First-principles data

HSE06 predicts that V_O–N complex near the a-SiO₂/a-InGaZnO₄ interface (1.3 Å from interface 1 on the amorphous InGaZnO₄ side) (remark: one site in one model; not checked against measurements) has an energy gain on capture of a free N atom (positive if bound) without change of the charge state +1 of 3.09 eV and an energy gain on capture of a free N atom (positive if bound) without change of the charge state 0 of 3.96 eV. HISS predicts that an O vacancy with added N near the interface of amorphous HfO2 on amorphous InGa3Zn2O8 (0.2 Å into the amorphous HfO2 from interface 1) (remark: one site in one model; not checked against measurements) has an energy gain on capture of a free N atom (positive if bound) without change of the charge state 0 of 4.02 eV. r2SCAN predicts that V_O–N complex near the a-Al₂O₃/a-InGaZn₄O₇ interface (1.9 Å from interface 1 on the amorphous Al₂O₃ side) (remark: one site in one model; a lower structure may be missing; not checked against measurements) has a binding energy of N relative to a free N atom (positive if bound), Fermi level at the CBM of amorphous InGaZn₄O₇ of 2.17 eV. HSE06 predicts that V_O–N complex near the a-HfO₂/a-InGaZn₄O₇ interface (2.7 Å from interface 1 on the amorphous InGaZn₄O₇ side) (remark: one site in one model; includes a wider rearrangement of the stack; a lower structure may be missing; not checked against measurements) has an energy gain on capture of a free N atom (positive if bound) without change of the charge state +2 of 2.04 eV, a dissociation energy for release of a free N atom, E_F = E_VBM of a-InGaZn₄O₇ of 3.51 eV, a binding energy with respect to atomic N (positive = exothermic binding) at E_F = E_V + E_g/2 of amorphous InGaZn₄O₇ of 2.27 eV and a binding energy of N relative to a free N atom (positive if bound), Fermi level at the CBM of amorphous InGaZn₄O₇ of 3.86 eV.